| Compound | Symmetry | Case | Functional | Remark | Result |
|---|---|---|---|---|---|
| wurtzite GaN | P63mc | Ca_Ga, M_tot = 1 μ_B at q = 0, M_tot = 0 μ_B at q = -1 | HISS | such values missed their lab check | vertical photoluminescence energy for electron capture at charge 0 2.45 eV; vertical defect-to-conduction-band transition energy, initial charge -1 3.90 eV; vertical emission energy for radiative hole capture at charge state -1 0.16 eV; vertical photoionization energy for hole emission from charge state 0 1.61 eV |
| CH2CCHC on the Si-terminated PtSi(011) surface (axes b < a < c) | - | - | RPBE//rev-vdW-DF2 | the same calculation in rev-vdW-DF2 missed its lab check | formation energy ΔEf with respect to gaseous CH4 and H2 6.58 eV |
| FE PbTiO3 (tetragonal, P4mm, (001) orientation) between the Ir-terminated faces of two IrAl(001) electrodes shorted together | - | 17-cation-layer film, TiO2 termination, CsCl-structured IrAl strained to the film lattice, abrupt monodomain model | TASK on r2SCAN+rVV10 geometries | the same calculation in HSE06 missed its lab check; the electrode is strained by up to 8.3%; carriers spilled into the film in r2SCAN+rVV10, so barriers and fields reflect a pinned band edge, not the interface | conduction-band offset from the electrode Fermi level (P away from the interface) 0.83 eV; Φn (P pointing toward the interface) -0.26 eV; hole SBH at the interface on the tail side of the polarization vector 1.68 eV; hole SBH at the interface on the head side of the polarization vector 2.78 eV |
| gaseous NbBr2⁻ | - | anion of: niobium dibromide | ωB97M-V//ωB97X-D3(BJ) | a ground state's spin is unsure | ground-state 2S + 1 value 5 |
| AlFI adsorbed on the Al/Rh-terminated RhAl(110) surface | - | - | RPBE//rev-vdW-DF2 | the same calculation in rev-vdW-DF2 missed its lab check; a pose with a barely broken bond is lower; some starts fell apart, so it may be short-lived | E_f (vs. Al(s), HF(g), HI(g), H2(g)) -3.49 eV |
| c-Si | - | C_Si-Pt_Si pair, charge -1, spin 1/2, about Cs symmetry, nucleus: Si with 4 Si at 2.35 to 2.37 Å, 5.96 Å from the atom with the most spin, mean of 2 alike | HSE06 hybrid DFT | - | Voronoi spin population of the atom 0.019 electrons; integrated s spin density inside the atomic PAW sphere 0.003 electrons; spin-up minus spin-down p occupation in the atom's PAW sphere 0.006 electrons |
| a-InGaZnO (In:Ga:Zn = 2:1:1) | - | O atom (neighbours Ga at 1.91 Å (which has 5 O), In at 2.08 Å (4 O), In at 2.25 Å (6 O), In at 2.43 Å (5 O); 3.39 Å from the defect) at an O vacancy holding one H (charge +1; as H on metal; the missing O was bonded to 3 In and 1 Zn; nearest metals In at 1.9 Å, In at 2.2 Å, In at 2.3 Å, Ga at 3.5 Å and Zn at 3.5 Å) | HSE06 ΔSCF on r2SCAN geometries | not checked against measurements; a learned potential made the glass; includes a lasting rearrangement of the glass; without the cell's charged background, about 0.2 eV higher per unit of positive charge | O 1s core-level binding energy shift relative to the O average in the defect-free film 0.80 eV |
| alpha-quartz SiO2 | - | As_Si-O_i pair, lowest-energy configuration for each charge state | DD-r2SCAN | not checked against measurements | (+/0) level relative to the valence band maximum 3.63 eV; pressure coefficient of ε(+1/0) − EV 24 meV/GPa; pressure coefficient of the energy separation from the (+1/0) level up to the CBM 105 meV/GPa |
| a-Si3N4 with 4.3 NH2/nm² and 4.3 NH/nm² | - | H2O adsorbed on a full inhibitor layer of acetic acid (bound by AcOH + NH2* → C2H3O2* + NH3; 4.3 per nm²), 1.16 nm² supercell, gas pressure 10 Pa | transition-state theory on HSE06-D3(BJ)//r2SCAN+rVV10 | r2SCAN+rVV10 missed its lab check on layers' densities and losses; one patch of a glass that a learned potential made; the slab has a lower form | log10 of the equilibrium fractional coverage by the intact molecule at 250 °C, ignoring reactions -6.8 |
| AlN constrained to the flat-layered hexagonal structure and containing 18.8% Ca on a cation basis plus compensating V_N on 6.25% of the N sublattice | - | 0 GPa, Al39Ca9N45 quasirandom supercell, single configuration | r2SCAN+rVV10 | the same calculation in HSE06 missed its lab check | calculated Eg (counting any defect levels) 1.0 eV |
| bare TiN(100) | - | O atom (bonded to C, and to Ti of the surface; accepting an H bond from O) of intact adsorbed acetylacetone (enol), coverage 0.86 per nm² | RPBE ΔSCF on r2SCAN+rVV10 geometries | not checked against measurements | core-level O 1s binding-energy shift (relative to O bonded to C in gaseous Hacac, after adding the adsorbate-free surface's work function) -3.22 eV |
| amorphous In-Ga-Zn oxide (In:Ga:Zn = 2:2:1) | - | O atom (bonded to 2 In and 1 Ga at 1.84 to 2.13 Å), defect-free, quenched sample 4 | r2SCAN meta-GGA | such values missed their lab check; a learned potential made the glass | ¹⁷O quadrupole coupling C_Q (eQV_zz/h) 4.02 MHz; η (EFG) 0.16 |
| dissociation of adsorbed Co(CO)3(NO) into adsorbed Co(CO)3 and NO on Si-terminated CoSi2(111) with 2.7 preadsorbed O atoms per nm² | - | supercell area of 1.12 nm² | RPBE//rev-vdW-DF2 | this method puts whole depositions too far uphill; the surface itself rearranges | reaction energy relative to isolated adsorbed species, without coadsorbate interactions -1.25 eV |
| gas-phase reaction Al(CH2CHCH2)Cl2 → Al(CH2CHCH)Cl + HCl | - | - | CCSD(T)//PBE0-D3(BJ) | not checked against measurements | heat of reaction, ΔH, at 298 K 237.9 kJ/mol |
| sixfold-coordinated site on the α-AlF3 (01-12) surface | - | ligand transfer F* + Si(CH3)4 → CH3* + SiF(CH3)3, which hands CH3 to a top Al atom (originally bonded to 6 F), 1.92 nm² supercell | RPBE//r2SCAN+rVV10 | r2SCAN+rVV10 missed its lab check on barriers; a lower path may exist | barrier height measured from the adsorbed state 2.48 eV; ΔETS (relative to the separated reactants) 2.61 eV; reverse activation energy from the adsorbed products 0.90 eV |
| amorphous In-Ga-Zn oxide (In:Ga:Zn = 1:2:1) | - | O vacancy (charge +1; the missing O was bonded to 1 Ga and 3 Zn; nearest metals Zn at 1.8 Å, Zn at 1.8 Å, Zn at 2.1 Å, Ga at 2.7 Å and In at 3.5 Å) | HSE06 on r2SCAN geometries | not checked against measurements; a learned potential made the glass; it may ionize in a larger cell; this form is never the stable one in HSE06 | In, Ga and H hyperfine-induced ESR width (SD of the full spectrum about its centre) 19.4 mT; rms EPR linewidth ΔB_rms (whole pattern, In, Ga and H hyperfine structure, top-contributing nucleus left out) 14.8 mT; normalized participation ratio of the spin density (~170-atom cell) 0.052 |
| SrTiO3 (perovskite, 8 f.u. cell, 5 Sn in place of Ti) | - | one special quasirandom structure, stress-free | r2SCAN+rVV10 | not checked against measurements | relative energy ΔE referenced to 0.375 perovskite SrTiO3 and 0.625 perovskite SrSnO3 30.5 meV per formula unit |
| amorphous In-Ga-Zn oxide (In:Ga:Zn = 2:1:2) | - | Zn atom (bonded to 5 O at 1.94 to 2.24 Å), defect-free, quenched sample 3 | HSE06 on r2SCAN geometries | such values missed their lab check; a learned potential made the glass | ⁶⁷Zn quadrupole coupling C_Q (eQV_zz/h) -12.0 MHz |
| Σ59 [1-10](553) STGB in FCC Ag | - | - | RPBE | the same calculation in r2SCAN missed its lab check | grain boundary formation energy 0.372 J m⁻² |
| gaseous B(SiH3) | - | name: (silyl)boron | ωB97X-D3(BJ) | a structure keeps a stray imaginary mode | charge on the B atom from Hirshfeld population analysis (HPA) -0.02 e; Hirshfeld charge on SiH3 0.02 e |
| the second intermediate in the aqueous oxidation of the Ge-Ge bond of GeF3-GeH3 (a cluster model of germanium) by HO2⁻ | - | 3 further explicit waters, etchant at 1 mol/L, multistep oxidation; at this point: adduct | ωB97M-V/SMD//B3LYP-D4 | - | Wiberg bond index of the Ge–Ge bond to the leaving group 0.87; central Ge atomic charge (IAO) 1.44 e; IAO atomic charge on the departing Ge atom 0.21 e |
| one Mo atom on free-standing monolayer InSe with one Se vacancy in the upper face | - | - | RPBE on r2SCAN+rVV10 geometries | not checked against measurements; the highest hop lies on one face, not in the crossing; leaving the opening costs more | cross-layer diffusion barrier from the global-minimum site 3.00 eV |
| lone tungsten adatom on suspended monolayer graphene with a carbon monovacancy | - | relaxed adsorption geometry | r2SCAN+rVV10 | - | Bader charge of W 1.29 e; m_Hirshfeld(W) 1.53 μB; net spin moment 2 μB; nearest-neighbour W–C distance 1.93 Å |
| CH3CH2C(O)CHCHCHCH(a) → CH3CHC(O)CHCHCHCH(a) + H(a) on the Ir(111) facet | - | - | RPBE//rev-vdW-DF2 | - | forward activation barrier from the adsorbed reactant 0.84 eV |
| bare Ru(0001) versus methylated amorphous SiO2 (SiOCH model) with 2.8 Si-CH3 per nm² and 1.4 OH per nm² | - | initial uptake of bis(cyclopentadienyl)ruthenium after the inhibitor bis(dimethylamino)dimethylsilane (100 Pa; a full layer wherever it stays), precursor pressure of 10 Pa | transition-state theory on r2SCAN+rVV10 (no better than guessing on published processes) | this method missed its lab check on sticking probabilities; first steps on ideal surfaces, not a film's selectivity; one patch of a glass that a learned potential made; the slab may have a lower form; this approach missed its lab check on selectivity; uptake on Ru(0001) may be too high | log10(R_Ru(0001)/R_SiOCH) for uptake at 150 °C 20.7; log10(R_Ru(0001)/R_SiOCH) for uptake at 250 °C 15.8; log10(R_Ru(0001)/R_SiOCH) for uptake at 350 °C 12.5 |
| dissociation of an isolated FeBr2(CO)4 molecule into FeBr(CO)4 and Br⁻ upon capture of a free electron | - | - | B2GP-PLYP-D3(BJ)//ωB97X-D3(BJ) | not checked against measurements | thermochemical onset at 0 K -1.91 eV |
| α-Al2O3 | - | As_Al, q = +2, defect density 1×10²⁰ cm⁻³, without phonon-carrier scattering, orientational average | PBEsol (partly with r2SCAN force constants) + T-matrix and Boltzmann transport | the same calculation in r2SCAN missed its lab check on dopants that give free carriers; the defect's scattering is probably a little low | lattice thermal conductivity (LTC) at T = 200 K 52.4 W/(m·K); lattice thermal conductivity (LTC) at T = 400 K 22.0 W/(m·K); lattice thermal conductivity (LTC) at T = 600 K 14.6 W/(m·K) |
| zinc-blende GeSi | F-43m | Se_Ge, ordered model, q = +2, n_def = 1×10²⁰ cm⁻³, without phonon-carrier scattering | r2SCAN + T-matrix and Boltzmann transport | this method missed its lab check on dopants that give free carriers; the real, disordered material conducts heat much less well | mean phonon-defect scattering rate τ⁻¹ at a frequency of 0.5 THz 0.0042 ns⁻¹; mean phonon-defect scattering rate τ⁻¹ at a frequency of 1 THz 0.070 ns⁻¹; mean phonon-defect scattering rate τ⁻¹ at a frequency of 1.5 THz 0.38 ns⁻¹; mean phonon-defect scattering rate τ⁻¹ at a frequency of 2 THz 1.4 ns⁻¹; mean phonon-defect scattering rate τ⁻¹ at a frequency of 3 THz 14 ns⁻¹; mean phonon-defect scattering rate τ⁻¹ at a frequency of 4 THz 12 ns⁻¹ |
| HfSiO4 on Si(001) | - | O atom (bonded to 2 Si at 1.63 to 1.66 Å with an angle of 141°; 5.4 Å into the amorphous HfSiO4 from the interface) in a stack | HSE06 ΔSCF | atoms' shifts narrowly missed their lab check; one small model of the interface | O 1s chemical shift from the average binding energy in the bulk-like region of the amorphous HfSiO4 -0.10 eV |
| Mo(110) (clean) | - | band of the symmetric C-H stretch of CH2 bonded to C and S (one mode per cell) at the reacting site after the step EtSH → SEt* + H* (EtSH dissociates at a bond to H), 1.1 nm² surface cell | r2SCAN+rVV10 | the product may have lower forms | mean bond distance of the stretching bonds 1.092 Å; Cartesian force constant of the bonded pair projected onto the bond axis 30.6 eV/Å² |
| Cu2O(100) with 5.6 bridging OH per nm² (a model of copper's native oxide), carrying the product of O-H* + MoCl5 → O-MoCl4* + HCl | - | reaction MoCl4* + H2 → MoHCl3* + HCl, 1.43 nm² cell | r2SCAN+rVV10 | not checked against measurements; a lower path may exist | barrier height measured from the adsorbed state 1.21 eV; saddle-point energy relative to the isolated reactants 1.08 eV |
| fluorinated monoclinic ZrO2(-111) surface at a F coverage of 18.0 nm⁻² | - | reaction Zr* + 4 F* + 2 Zn(C2H5)2(g) → Zr vacancy + ZrF2(C2H5)2(g) + 2 ZnF(C2H5)(g) at a top Zr atom (originally bonded to already come out onto the surface, 6.4 Å from its site, and has 6 F), 1.33 nm² cell of a rebuilt version of the surface | HSE06-D3(BJ)//r2SCAN+rVV10 | r2SCAN+rVV10 missed its lab check on which materials etch; the surface has many rebuilt forms, and lower ones may exist; the surface is metastable, as it has a lower form | ΔE_overall per atom removed 4.81 eV |